Calculated properties

compound; system; method; remark; decimal logarithm of the thickness-weighted surface mass diffusivity δD in cm³/s at 100 °C, [100] direction, in the stoichiometric crystal; decimal logarithm of the thickness-weighted surface mass diffusivity δD in cm³/s at 300 °C, [100] direction, in the stoichiometric crystal; decimal logarithm of the thickness-weighted surface mass diffusivity δD in cm³/s at 400 °C, [100] direction, in the stoichiometric crystal
iridium monovacancy on the mixed iridium–silicon termination of MnP-type IrSi(010); unreconstructed surface; PBEsol + transition-state theory with r²SCAN vibrations; "the same calculation in r2SCAN missed its lab check on pure metals' adatoms; the perfect crystal would probably distort at 0 K; a lower path may exist; this ideal face wouldn't be stable in equilibrium; the crystal distorts easily, so it may depend on the cell; may not be converged with the cell's size"; -36.4; -27.3; -24.8